First-principles data

MgZn3S2Te2 in R3m / PET-OMAD-S (machine-learned potential) / V/N: 24 Å3/atom
Ag2HgSnSTe3 in Cm, monoclinic / PBEsol / lowest zone-center optical phonon frequency (negative if imaginary): 23.24 cm^-1
CdZnGeS4 in I-4, tetragonal / PBEsol / bulk modulus B_0: 41 GPa
Mg3PtZn2 in P4/mmm / r2SCAN / ρλ product along [001]: 14.74 10⁻¹⁶ Ω m²
Sc4Au6CuAg in I4mm / HSE06 / formation energy: -0.7 eV atom⁻¹
Ca2HfZrP4 in P2/m / PBEsol (remark: without LO-TO splitting) / maximum zone-center phonon frequency (no LO-TO splitting): 330 cm^-1
KBa2AsO5 in Immm / PBEsol / calculated minimum direct band gap: 2.372 eV
RbPbSbBr4Cl2 in C2, monoclinic / r2SCAN / formation energy: -1.3 eV atom⁻¹
NOF (nitrosyl fluoride) in P2_12_12_1, orthorhombic, at 1.5 GPa / GW (G0W0@LDA) (remark: doubtful: the cells may differ in a second way, such as a distortion that only some of them made, so their differences needn't come from the stated change) / calculated energy gap: 5.0 eV
ZnS (zinc sulfide) in P6_3mc, hexagonal, (0001) plane strained biaxially by +2% / PBEsol0 / calculated energy gap: 3.7 eV; vs lab value: unstrained ZnS (phase not stated): band gap 3.68 eV (300 K)
Sc2RhNi in P4/mmm, tetragonal / r2SCAN (remark: without LO-TO splitting) / maximum zone-center phonon frequency (no LO-TO splitting): 310 cm^-1
ZnSnP2 (zinc tin phosphide) in P-4m2, tetragonal, (001) plane strained biaxially by -2% / MS2 / calculated minimum direct band gap: 1.093 eV; vs lab value: unstrained ZnSnP2 (chalcopyrite, I-42d): band gap 1.66 eV (at Γ)